Simulation summary

BaPd₃Te₂ [C2/m] by r2SCAN => avg. Im ε_inter for λ from 800 to 2500 nm 16